According to r2SCAN+rVV10//rev-vdW-DF2, the reaction CCHC(C)CHO* + O* → CCHC(C)CO* + OH* on the Ru(10-11) surface (remark: not checked against measurements) has a reaction energy (each species adsorbed separately) of 0.65 eV.

At the r2SCAN+rVV10 level, an isolated slab of 6 cation layers cleaved from bulk rutile SnO$_{2}$ (P42/mnm) along the (100) plane (2×1 cell, with 2 HF taken up on each face per 30 Å² cell) (remark: not checked against measurements) shows a mean cation Bader charge in cation layer 1 (counted from the surface, mean of both faces) of 2.64 e, a mean cation Bader charge in cation layer 2 (counted from the surface, mean of both faces) of 2.60 e and a mean cation Bader charge in cation layer 3 (counted from the surface, mean of both faces) of 2.60 e.

According to RPBE, a single adatom of Mo on Cu(111) with one quarter of its top-layer sites taken by Sn (remark: the same calculation in r2SCAN+rVV10 missed its lab check on metal adatoms; functionals disagree on its spin; the added element's arrangement is assumed) has an adsorption energy from the free atom (negative if bound) of -2.247 eV.

At the r2SCAN with a full core hole level, an O atom (neighbours In at 2.05 Å (which has 5 O), In at 2.11 Å (6 O), In at 2.22 Å (6 O)) in In-Ga-Zn oxide (amorphous, 4:1:1 metal atomic ratio) (defect-free, quenched sample 2, 1 eV broadening, energy scale calibrated to ZnO's measured peak) (remark: not checked against measurements; a learned potential made the glass) shows a peak cross-section of the O K-edge absorption (1st of 3 peaks) of 0.90 Mb, a peak cross-section of the O K-edge absorption (2nd of 3 peaks) of 0.76 Mb and a peak cross-section of the O K-edge absorption (3rd of 3 peaks) of 0.34 Mb.